Computed values

We ran r2SCAN on CTeZr3 (Cmcm) and found that its states at the Fermi level per eV per atom of its element (Zr 4d) is 0.40, its states at the Fermi level per eV per atom of its element (C 2p) is 0.063, its states at the Fermi level per eV per atom of its element (Te 5s) is 0.009 and its states at the Fermi level per eV per atom of its element (Te 5p) is 0.058.
When intermetallic Y14ScMg (Amm2) is calculated with r2SCAN, the states at the Fermi level per eV per atom of its element (Y 4d) is 0.77 and the states at the Fermi level per eV per atom of its element (Sc 3d) is 0.86.
We ran r2SCAN on intermetallic YSc2Ga (Cmcm) and found that its states at the Fermi level per eV per atom of its element (Y 4d) is 0.69, its states at the Fermi level per eV per atom of its element (Sc 3d) is 0.87, its states at the Fermi level per eV per atom of its element (Ga 4s) is 0.013 and its states at the Fermi level per eV per atom of its element (Ga 4p) is 0.30.
When intermetallic TiNb3Mn4 (P4/mmm) is calculated with r2SCAN, the states at the Fermi level per eV per atom of its element (Ti 3d) is 0.18, the states at the Fermi level per eV per atom of its element (Nb 4d) is 0.16 and the states at the Fermi level per eV per atom of its element (Mn 3d) is 0.63.
When CP2Sc6Se3 (C2/m) is calculated with r2SCAN, the states at the Fermi level per eV per atom of its element (Sc 3d) is 0.62, the states at the Fermi level per eV per atom of its element (C 2p) is 0.051, the states at the Fermi level per eV per atom of its element (P 3p) is 0.064 and the states at the Fermi level per eV per atom of its element (Se 4p) is 0.068.
We ran r2SCAN on intermetallic Ti4Ir3 (P-1) and found that its states at the Fermi level per eV per atom of its element (Ti 3d) is 0.66 and its states at the Fermi level per eV per atom of its element (Ir 5d) is 0.22.
We ran r2SCAN on intermetallic Ba8CaAu4 (C2/m) and found that its states at the Fermi level per eV per atom of its element (Ba 5d) is 0.86, its states at the Fermi level per eV per atom of its element (Ca 3d) is 0.48 and its states at the Fermi level per eV per atom of its element (Au 5d) is 0.026.
When Sc6Ru5Ag (Immm) is calculated with r2SCAN, the states at the Fermi level per eV per atom of its element (Sc 3d) is 0.47, the states at the Fermi level per eV per atom of its element (Ru 4d) is 0.37 and the states at the Fermi level per eV per atom of its element (Ag 4d) is 0.042.
We ran r2SCAN on intermetallic Ni2PdCu5 (C2/m) and found that its states at the Fermi level per eV per atom of its element (Ni 3d) is 1.06, its states at the Fermi level per eV per atom of its element (Pd 4d) is 0.41 and its states at the Fermi level per eV per atom of its element (Cu 3d) is 0.18.
When Sr2RhIr3As4 (strontium rhodium iridium arsenide) (P-4m2) is calculated with r2SCAN, the states at the Fermi level per eV per atom of its element (Sr 4d) is 0.29, the states at the Fermi level per eV per atom of its element (Rh 4d) is 0.74, the states at the Fermi level per eV per atom of its element (Ir 5d) is 0.46, the states at the Fermi level per eV per atom of its element (As 4s) is 0.020 and the states at the Fermi level per eV per atom of its element (As 4p) is 0.30.
We ran r2SCAN on intermetallic Pd4PtAgAu2 (P4/mmm) and found that its states at the Fermi level per eV per atom of its element (Pd 4d) is 0.95, its states at the Fermi level per eV per atom of its element (Pt 5d) is 1.44, its states at the Fermi level per eV per atom of its element (Ag 4d) is 0.080 and its states at the Fermi level per eV per atom of its element (Au 5d) is 0.21.
We ran r2SCAN+rVV10 on AtBrLa (Cmcm) and found that its states at the Fermi level per eV per atom of its element (La 5d) is 0.84, its states at the Fermi level per eV per atom of its element (La 4f) is 0.092, its states at the Fermi level per eV per atom of its element (At 6p) is 0.017 and its states at the Fermi level per eV per atom of its element (Br 4p) is 0.029.
We ran r2SCAN+rVV10 on ScTe3 (scandium telluride) (P21/m) and found that its states at the Fermi level per eV per atom of its element (Sc 3d) is 0.26, its states at the Fermi level per eV per atom of its element (Te 5s) is 0.004 and its states at the Fermi level per eV per atom of its element (Te 5p) is 0.29.
We ran r2SCAN on intermetallic ScCoRhIn (F-43m) and found that its states at the Fermi level per eV per atom of its element (Sc 3d) is 0.33, its states at the Fermi level per eV per atom of its element (Co 3d) is 0.31, its states at the Fermi level per eV per atom of its element (Rh 4d) is 0.24, its states at the Fermi level per eV per atom of its element (In 5s) is 0.024 and its states at the Fermi level per eV per atom of its element (In 5p) is 0.29.
When intermetallic TaRuPdPt (Pmmm) is calculated with r2SCAN, the states at the Fermi level per eV per atom of its element (Ta 5d) is 0.22, the states at the Fermi level per eV per atom of its element (Ru 4d) is 1.17, the states at the Fermi level per eV per atom of its element (Pd 4d) is 0.56 and the states at the Fermi level per eV per atom of its element (Pt 5d) is 0.59.
When intermetallic FeNiPt4 (Cmmm) is calculated with r2SCAN, the states at the Fermi level per eV per atom of its element (Fe 3d) is 0.39, the states at the Fermi level per eV per atom of its element (Ni 3d) is 0.69 and the states at the Fermi level per eV per atom of its element (Pt 5d) is 0.40.
When V14Cr (P42/mnm) is calculated with r2SCAN, the states at the Fermi level per eV per atom of its element (V 3d) is 0.64 and the states at the Fermi level per eV per atom of its element (Cr 3d) is 0.47.
When EuCuO2 (europium copper oxide) (R-3m) is calculated with r2SCAN+U, the states at the Fermi level per eV per atom of its element (Eu 5d) is 0.002, the states at the Fermi level per eV per atom of its element (Eu 4f) is 0.37, the states at the Fermi level per eV per atom of its element (Cu 3d) is 0.024 and the states at the Fermi level per eV per atom of its element (O 2p) is 0.043.
We ran r2SCAN on intermetallic YMgIr (Pnma) and found that its states at the Fermi level per eV per atom of its element (Y 4d) is 0.52 and its states at the Fermi level per eV per atom of its element (Ir 5d) is 0.23.
When MgNiGe (magnesium nickel germanide) (I4/mmm) is calculated with r2SCAN, the states at the Fermi level per eV per atom of its element (Ni 3d) is 0.94, the states at the Fermi level per eV per atom of its element (Ge 4s) is 0.017 and the states at the Fermi level per eV per atom of its element (Ge 4p) is 0.55.
When La6AlTe5 (lanthanum aluminum telluride) (C2/m) is calculated with r2SCAN+rVV10, the states at the Fermi level per eV per atom of its element (La 5d) is 0.71, the states at the Fermi level per eV per atom of its element (La 4f) is 0.12, the states at the Fermi level per eV per atom of its element (Al 3p) is 0.29, the states at the Fermi level per eV per atom of its element (Te 5s) is 0.003 and the states at the Fermi level per eV per atom of its element (Te 5p) is 0.067.
We ran r2SCAN on CsV2OS2 (P4/mmm) and found that its states at the Fermi level per eV per atom of its element (V 3d) is 0.56, its states at the Fermi level per eV per atom of its element (O 2p) is 0.15 and its states at the Fermi level per eV per atom of its element (S 3p) is 0.024.
We ran r2SCAN on intermetallic Ba4Zn3In (I4/mmm) and found that its states at the Fermi level per eV per atom of its element (Ba 5d) is 0.77, its states at the Fermi level per eV per atom of its element (Zn 3d) is 0.004, its states at the Fermi level per eV per atom of its element (In 5s) is 0.047 and its states at the Fermi level per eV per atom of its element (In 5p) is 1.15.
When L21 InPd2Sc is calculated with r2SCAN, the states at the Fermi level per eV per atom of its element (Sc 3d) is 0.66, the states at the Fermi level per eV per atom of its element (Pd 4d) is 0.23, the states at the Fermi level per eV per atom of its element (In 5s) is 0.051 and the states at the Fermi level per eV per atom of its element (In 5p) is 0.54.